Task: estimate the MS-B86bl result for MnLiCsTe₂ (I4̄m2) (+1.6% biaxial strain parallel to (001), zero out-of-plane strain) (remark: not the ground state).
Answer: calculated Eg 1.43 eV

Q: What does HSE06 give for PtMo₃Ta₄ (Pmmm)?
A: The average volume per atom is 16.5 Å³ per atom.

Task: estimate the LDA result for PtCuSb2 (P-3m1) (on the lattice of NiCuSb2).
Answer: N(E) within ~0.2 eV of EF 0.334 states/eV per atom

Q: What does PET-OMat-S (machine-learned potential) give for GaAl2BSb4 (Pmm2)?
A: The G_VRH is 32.04 GPa, the polycrystalline Young's modulus (Hill) is 80.13 GPa, the VRH Poisson's ratio is 0.251, the Vickers hardness HV from an empirical formula is 4.837 GPa, the longitudinal sound speed in the polycrystalline material is 4.486 km/s and the S-wave velocity of the polycrystalline material is 2.588 km/s.

Q: What does r2SCANh give for Cs2Na3LiBiAs (Pm)?
A: The average volume per atom is 35.6 Å³ per atom.

Q: What does PBEsol give for NiPt₇ (Fm3̄m)?
A: The formation energy is -0.02 eV atom⁻¹.

Q: What does LDA give for Bi₂Ti₄SbAs₅ (Pm)?
A: The N(E) within ~0.4 eV of EF is 0.333 states/eV per atom and the energy of mixing ΔE_mix (reference states: Ti₂BiSb₃ and Ti₂BiAs₃, both in space group Fmm2) is 8.508 meV per atom.

Q: What does PBEsol give for PbSnPt₂Mg₄Sr₂ (Amm2)?
A: The N(E) within ~0.4 eV of EF is 0.563 states/eV per atom, the maximum zone-centre phonon frequency ω_max of the modelled cell is 275.6 cm-1 and the energy of mixing ΔE_mix (reference states: SrMg₂PtSn and SrMg₂PtPb, both in space group I4mm) is 0.983 meV per atom.